{"compound": "Au3La3Zn", "space_group": "#12", "method": "r2SCAN", "formation energy from the elements [eV/atom]": -0.79}
{"compound": "Ca2LaLiSe4", "space_group": "#10", "method": "r2SCAN+rVV10", "formation energy from the elements [eV/atom]": -2.13}
{"compound": "CuRuY", "space_group": "#63", "method": "r2SCAN", "formation energy from the elements [eV/atom]": -0.21}
{"compound": "Au6Ge2Mg", "space_group": "#12", "method": "r2SCAN", "formation energy from the elements [eV/atom]": -0.06}
{"compound": "Ba6BiP3", "space_group": "#11", "method": "r2SCAN+rVV10", "formation energy from the elements [eV/atom]": -1.22}
{"compound": "AuBaMgZn2", "space_group": "#44", "method": "r2SCAN", "formation energy from the elements [eV/atom]": -0.38}
{"compound": "Ti4Ta2Si3C3", "space_group": "C2/c", "method": "r2SCAN", "formation energy from the elements [eV/atom]": -0.80}
{"compound": "GaPd8Sn2", "space_group": "#71", "method": "r2SCAN", "formation energy from the elements [eV/atom]": -0.47}
{"compound": "CoF2I", "space_group": "#12", "method": "r2SCAN+U+rVV10", "formation energy from the elements [eV/atom]": -1.59}
{"compound": "Br2Cl2Li6Se", "space_group": "#12", "method": "r2SCAN", "formation energy from the elements [eV/atom]": -1.70}
{"compound": "AlSbSe5Sr2", "space_group": "#36", "method": "r2SCAN+rVV10", "formation energy from the elements [eV/atom]": -1.44}
{"compound": "La6GeSb2Se3", "space_group": "C2/m", "method": "r2SCAN+rVV10", "formation energy from the elements [eV/atom]": -1.83}
{"compound": "KO3Rb5", "space_group": "#10", "method": "r2SCAN+rVV10", "formation energy from the elements [eV/atom]": -1.13}
{"compound": "Ca3HNaSb2", "space_group": "#71", "method": "r2SCAN+rVV10", "formation energy from the elements [eV/atom]": -1.04}
{"compound": "YNb2Fe2", "space_group": "I4/mmm", "method": "r2SCAN", "formation energy from the elements [eV/atom]": 0.16}
{"compound": "CoIr5Ga6", "space_group": "Cmmm", "method": "r2SCAN", "formation energy from the elements [eV/atom]": -0.40}
{"compound": "Y3Cu2Al", "space_group": "P4/mmm", "method": "r2SCAN", "formation energy from the elements [eV/atom]": -0.30}
{"compound": "Co2Ge2Pd", "space_group": "#127", "method": "r2SCAN", "formation energy from the elements [eV/atom]": -0.08}
{"compound": "C34H28Cl4Cu2N2O8", "space_group": "#2", "method": "r2SCAN+rVV10", "formation energy from the elements [eV/atom]": -0.24}
{"compound": "AuTeY2", "space_group": "#63", "method": "r2SCAN+rVV10", "formation energy from the elements [eV/atom]": -1.25}
{"compound": "FrSe2Y", "space_group": "#166", "method": "r2SCAN+rVV10", "formation energy from the elements [eV/atom]": -2.00}
{"compound": "F4SW", "space_group": "#29", "method": "r2SCAN+U+rVV10", "formation energy from the elements [eV/atom]": -2.23}
{"compound": "Au7IP10", "space_group": "#189", "method": "r2SCAN", "formation energy from the elements [eV/atom]": -0.18}
{"compound": "Al2Ga2Sn", "space_group": "#127", "method": "r2SCAN", "formation energy from the elements [eV/atom]": 0.16}